formula  space group  system  functional  remark  result
amorphous Ga-Zn oxide (Ga:Zn = 5:1)  -  12 non-hydroxyl O atoms (those within 4 Å of the defect) at interstitial H (charge +1; as a hydroxyl; nearest metals Ga at 2.4 Å, Ga at 2.4 Å, Ga at 2.4 Å, Ga at 2.5 Å and Ga at 2.9 Å)  r²SCAN  not checked against measurements; a learned potential made the glass; without the cell's charged background, about 0.2 eV higher per unit of positive charge  mean initial-state O 1s core-level shift (CLS) in binding energy vs. the same atoms without the defect 0.13 eV
rutile SnO2  P42/mnm  Al on Sn's site, net spin 1 μB at charge 0 and 0 μB at charge -1  r²SCAN  such energies were too low in their lab check  vertical emission energy for recombination of a conduction band electron with the defect in charge state 0 1.19 eV; vertical valence-band-to-defect transition energy, initial charge 0 0.59 eV
Au self-diffusion along the Σ5 (001) twist grain boundary in fcc Au  -  -  r²SCAN  this method missed its lab check; may depend on the cell's width  Au self-interstitial formation energy 0.52 eV
fcc Ir Σ9 (114)[1-10] symmetrical tilt grain boundary with Mg impurity  -  most compressed Ir substitutional site, solute coverage 1/1.25 nm⁻²  r²SCAN  this method missed its lab check  solute binding energy relative to a substitutional site in bulk Ir, negative if bound 0.15 eV
amorphous In-Ga oxide (In:Ga = 1:5)  -  O atom (bonded to 1 In and 2 Ga; 3.31 Å from the defect) at an O vacancy with one H 3.2 Å away (charge -1; as H on metal; the missing O was bonded to 3 Ga; the metals nearest to the vacant site are Ga at 1.6 Å, In at 1.8 Å, Ga at 2.1 Å, Ga at 3.1 Å and Ga at 3.4 Å)  r²SCAN  not checked against measurements; a learned potential made the glass; metals trap two of the electrons, and in HSE06 such forms are almost never as stable as charge +1; without the cell's charged background, about 0.2 eV higher per unit of positive charge; with the core hole its sign may differ  initial-state oxygen 1s core-electron binding energy minus its mean value in the film without defects 0.21 eV; initial-state contribution to the O 1s binding energy shift, referenced to the same atom with no defect present -0.14 eV
Ge on In's site near the interface of amorphous HfO2 on amorphous In3GaZn2O8  -  0.7 Å into the amorphous In3GaZn2O8 from interface 2, at a site bonded to 6 O  TASK  one site in one model; the same calculation in HSE06 missed its lab check  disproportionation energy U_eff for 2 D^q → D^(q+1) + D^(q−1), q = 0 -1.12 eV
CaF2  Fm-3m  bromine interstitial, ground-state configuration along the migration path  PBEsol  not checked against measurements  defect relaxation volume in charge state -1 at EF = E_VBM 37.6 Å³; relaxation volume (charge state -1, electron reservoir at the CBM) 26.8 Å³
atomic C on the Mo(100) surface  -  1.3 C atoms/nm², most stable site  rev-vdW-DF2  -  vibrational wavenumber of C in the frozen host (lowest of its three modes) 476 cm-1; vibrational wavenumber of C in the frozen host (intermediate mode of three) 477 cm-1; wavenumber ν̃ of the highest of three localised carbon vibrations in a static lattice 546 cm-1
MgO  -  complex formed by a scandium dopant on a magnesium site and a magnesium vacancy, charge 0, spin 1/2, about Cs symmetry, nucleus: Sc with 6 O at 2.03 to 2.18 Å, part of the defect, 4.59 Å from the atom with the most spin  PBEsol on HSE06 geometries  transition-metal guests' couplings missed their lab check; HSE06, which gave the structure, may spread the hole too far  isotropic component of the ⁴⁵Sc hyperfine interaction -0.25 MHz; axial anisotropic part b of the scandium-45 hyperfine tensor (A∥ = a + 2b) 0.27 MHz
NiSi2  Fm-3m  dissolved Co, rich limits set by the pure elements or spontaneous vacancies, ignoring other compounds  PBEsol on r2SCAN geometries  the same calculation in r2SCAN missed its lab check; this route is in doubt  Q (V_Ni mechanism, equilibrium, Ni-rich, from the most stable site) 6.39 eV; activation energy for Si-vacancy-mediated diffusion at equilibrium under Ni-rich conditions, referenced to the most stable site 1.71 eV; activation energy for Ni-vacancy-mediated diffusion at equilibrium under Si-rich conditions, referenced to the most stable site 4.85 eV; Q (V_Si mechanism, equilibrium, Si-rich, from the most stable site) 4.24 eV
hydroxylated bixbyite In2O3(111) surface with 3.4 bridging OH groups per nm²  -  surface In atom (bonded to 5 O; 1.5 Å below the adsorbate-free surface's top heavy atom) beside the adsorbed product of the step O-H* + Si2Cl6 → O-Si(SiCl3)Cl2* + HCl (SiCl3 = trichlorosilyl), 0.56 nm⁻² coverage  PBEsol ΔSCF on r2SCAN+rVV10 geometries  its lab check passed, but had no case like this; the product may have lower forms  In 3d5/2 relative binding energy (substrate line set to zero) 0.47 eV
gaseous BCl2(hmds)  -  name: (bis(trimethylsilyl)amino)dichloroborane  ωB97M-V//ωB97X-D3(BJ)  not checked against measurements; the ion is at best metastable; a dipole-bound anion wouldn't show in this basis  adiabatic electron affinity -0.06 eV
fluorinated (-111) facet of m-HfO2 carrying 18.3 F per nm²  -  one impact of a neutral 25 eV He atom, θ = 0° from the surface normal, impact parameter b = 1.14 Å (F, height 1.0 Å) and 1.30 Å (Hf, depth 0.5 Å), T_slab = 0 K, depth = 0 at the topmost host atom, negative above  r2SCAN molecular dynamics  the total energy wasn't well conserved; one trajectory, not a mean  rise in potential energy 12.3 fs into the simulation 4.57 eV; rise in potential energy 14.4 fs into the simulation 4.54 eV; rise in potential energy 34.6 fs into the simulation 16.81 eV; rise in potential energy 43.3 fs into the simulation 9.79 eV; rise in potential energy 107.4 fs into the simulation 11.55 eV; rise in potential energy 182.8 fs into the simulation 9.51 eV
atomic N on the Si/Ti-terminated C54-TiSi2(131) surface  -  axes a < b < c, the most weakly bound atom of an adsorbed layer of 9.5 N atoms/nm² (7 per cell), with the others left on the surface, most stable site  rev-vdW-DF2  the layer reconstructs the surface, and other reconstructions may be lower  h_N above the clean-surface top atomic plane 0.60 Å; nearest-neighbor N–Si distance 1.68 Å; nearest-neighbor N–Ti distance 2.20 Å; distance from N to its nearest N neighbor in the adlayer 2.64 Å; partial charge on N from Bader analysis -2.00 e
monoclinic ZrO2  P21/c  gold dopant on a zirconium site, defect charge 0, electron spin 1/2, point symmetry ~C1  r2SCAN on HSE06 geometries  this charge is never the stable one  total spin population on the Au atoms 0.01 electrons; total spin population on the O atoms 1.02 electrons; total spin population on the Zr atoms -0.03 electrons
reaction SiCl4* → SiCl3* + Cl* on Si-terminated PtSi(011) (axes b < a < c) precovered with 3.8 PF3 per nm²  -  A = 1.58 nm²  rev-vdW-DF2  the layer has a lower arrangement that the search missed; the barrier may be too high, as the path starts above the reactants' lowest state; the surface itself rearranges; the layer rearranges into a higher form than its reference, and a lower one may exist  Si-Cl bond length in the transition state (breaking bond) 2.12 Å; magnitude of the imaginary frequency at the transition state in the rigid-slab approximation 65 cm-1; Bader charge on the adsorbate in the transition state (net) -0.27 e; ΔE_ZPE‡ for the forward reaction -0.02 eV
titanium substituting for copper at the coincidence interface between Al-terminated θ-CuAl2(001) and O-terminated α-quartz SiO2(0001)  -  one impurity atom per 1.08 nm², near-coincidence match of 3:5 surface cells, in-plane rotation 15°, misfit accommodated by straining SiO2 3.5% and -0.4%  PBEsol  the same calculation in r2SCAN missed its lab check; an idealized interface, with no sites tried inside the SiO2; the partner has distorted; may depend strongly on the coverage; the conductor would break within itself first; the fracture surfaces are metastable; the bare oxygen-rich face may have a lower form  free-surface minus interface segregation energy per solute atom (Rice-Wang, negative = embrittling), with the solute on the CuAl2 fracture surface 0.50 eV
β-Si3N4  P63/m  complex formed by a boron dopant on a silicon site and an oxygen dopant on a nitrogen site, N site with 3 Si ligands, mean bond length 1.74 Å, net spin moment 1 μB when the charge is -1 and 0 μB when it is -2, metastable geometry at charge -2  DD-r2SCAN + one-dimensional multiphonon theory with HSE06 coupling  one charge is never the lowest (negative U); the pair isn't bound at some charges; such values missed their lab check badly, and real capture can be far faster  electron trapping cross-section at 300 K, direct multiphonon mechanism, trap charge -1 before capture 1.3e-17 cm²
CoSi  P213  iodine trapped by the silicon vacancy  PBEsol on rescaled r2SCAN geometries  not checked against measurements; the small cell strains the interstitial, raising its energy  base-10 logarithm of the number of vacancies per host atom needed to bind half of the iodine atoms at 100 °C -116.2; base-10 logarithm of the number of vacancies per host atom needed to bind half of the iodine atoms at 400 °C -64.2; base-10 logarithm of the number of vacancies per host atom needed to bind half of the iodine atoms at 800 °C -40.2
Si3H8 adsorbed on Si-terminated CoSi2(111) precovered with 5.4 Co per nm²  -  1.12 nm² cell  rev-vdW-DF2  this method missed its lab check on clean surfaces; a pose with a barely broken bond is lower; an adsorbed state may be short-lived; it may split as it lands  adsorption energy E_ads (negative = bound) -3.09 eV
amorphous LaAlO3  -  reaction Al-O + CH3OH → Al-OCH3 + H-O of one molecule with one Al-O bond, at one 1.81 Å bond picked as typical, with the attacked Al bonded to 4 O, and the leaving O to 2 Al and 2 La at angles of 94°, 97° and 158° to the bond, at the transition state  r2SCAN+rVV10  a learned potential made the glass; other bonds change too; the attacked bond doesn't fully break  Al(attacked)–O(leaving) distance 1.87 Å; distance between the attacked Al and the O of the molecule 2.42 Å; internuclear distance r from the transferred H to the O of the attacking molecule 1.16 Å; separation between the departing oxygen and the hydrogen being transferred 1.20 Å
IrSi  Pnma  free-standing wire, 1.05 nm across and running along [010],, 20 atoms per unit cell, composition Ir10Si10  RPBE on rescaled r2SCAN geometries  functionals differ widely on its moments; its moments gain little, and may vanish with more k-points  density of states at the Fermi level 0.652 states/(eV atom)
amorphous In-Ga-Zn oxide (In:Ga:Zn = 1:3:2)  -  O atom (bonded to 2 In and 1 Ga; 3.83 Å from the defect) at interstitial H (charge +1; as a hydroxyl; nearest metals Ga at 2.4 Å, Zn at 2.6 Å, In at 3.0 Å, Ga at 3.1 Å and Zn at 3.3 Å)  r²SCAN  such values missed their lab check; a learned potential made the glass  nuclear quadrupole coupling constant C_Q of ¹⁷O 5.61 MHz; asymmetry ηQ of the quadrupole coupling tensor 0.13
InP  -  complex formed by a silicon dopant on an indium site and an indium vacancy, ground-state configuration in each charge state  HSE06  -  defect relaxation volume in charge state -2 at EF = E_VBM -36.6 Å³; relaxation volume (charge state -2, electron reservoir at the CBM) -64.9 Å³; biaxial strain coefficient of the defect formation energy ((001) plane, tensile positive), lowest value over all orientations, charge state -2, Fermi energy at the valence-band edge 118 meV/%; max. slope of formation energy vs. (001) biaxial tensile strain across orientational variants of the defect, q = -2, EF = VBM 162 meV/%; lowest slope of formation energy vs. tensile strain among defect orientations, uniaxial stress along [110], charge -2, Fermi level at the valence band maximum 44 meV/%; upper limit over orientations of the formation energy vs. tensile strain slope, uniaxial stress along [110], charge -2, Fermi energy at the valence band edge 81 meV/%